Calculated properties

Task: estimate the optB88-vdW//rev-vdW-DF2 result for Ni(iPr-amd)2 adsorbed on Al/Ni-terminated NiAl(110) precovered with 0.6 iPr-amd per nm² (1.64 nm² cell, iPr-amd: N,N'-diisopropylacetamidinate) (remark: the same calculation in rev-vdW-DF2 missed its lab check on clean surfaces; it binds differently on the clean surface).
Answer: E_ads − E_ads(clean surface), positive if weaker 0.86 eV